[r2SCAN+rVV10] triclinic C10H12ClNO (P-1, triclinic): CBM effective mass = 2.50 mₑ
[r2SCAN] monoclinic BaPbC2O6 (C2/c, monoclinic): CBM effective mass = 1.70 mₑ
[r2SCAN] tetragonal Nb2BaLiO6F (I-4m2, tetragonal): CBM effective mass = 0.58 mₑ
[r2SCAN+rVV10] triclinic C10H8F2O2 (P-1, triclinic): CBM effective mass = 10.00 mₑ
[r2SCAN+rVV10] rhombohedral AlCsSbH (R3m, rhombohedral): CBM effective mass = 0.43 mₑ
[r2SCAN+U+rVV10] HgCoCl4 (P-42c): CBM effective mass = 0.42 mₑ
[r2SCAN] Pd3PtS4 (P42/m): CBM effective mass = 0.61 mₑ
[r2SCAN] orthorhombic TiGd2O5: CBM effective mass = 4.30 mₑ